Computed values

Task: estimate the revTPSS result for V3MoC4 [No. 139] (remark: doubtful: it includes the strain energy of another functional's geometry).
Answer: energy per atom referenced to the P4/mmm atomic arrangement -6.903 meV/atom

Q: What does MS1 give for Ta4CrFe3 [No. 139] (I4/mmm ordered phase, 50% dissimilar pairs) (remark: doubtful: it includes the strain energy of another functional's geometry)?
A: The energy per atom referenced to the P4/mmm atomic arrangement is -11.61 meV/atom.

Task: estimate the HSE result for Cu2PtNiAl4 [No. 42] (remark: doubtful: it includes the strain energy of another functional's geometry).
Answer: energy per atom referenced to the P4/mmm atomic arrangement -13.37 meV/atom

Q: What does DFT-LDA give for ordered In0.5Ga0.5Se [No. 227] (remark: doubtful: it includes the strain energy of another functional's geometry)?
A: The energy per atom referenced to the P4/mmm atomic arrangement is -1.105 meV/atom.

Q: What does r²SCAN give for MoTlOF2 [No. 123] (ordered variant in Pmmm) (remark: doubtful: it includes the strain energy of another functional's geometry)?
A: The energy per atom referenced to the P4/mmm atomic arrangement is 8.692 meV/atom.

Q: What does BEEF-vdW give for AuAgSn4 [No. 227] (remark: doubtful: it includes the strain energy of another functional's geometry)?
A: The energy per atom referenced to the P4/mmm atomic arrangement is 0.895 meV/atom.

Task: estimate the LAK result for Pb4SSeTe2 [P4mm] (remark: doubtful: it includes the strain energy of another functional's geometry).
Answer: energy per atom referenced to the P4/mmm atomic arrangement -20.74 meV/atom

Q: What does r²SCAN give for HfMn2AsP [P4/nmm] (remark: doubtful: the cells may be in different spin or electronic states, so their differences needn't come from the stated change)?
A: The energy per atom referenced to the P4/mmm atomic arrangement is -131.7 meV/atom.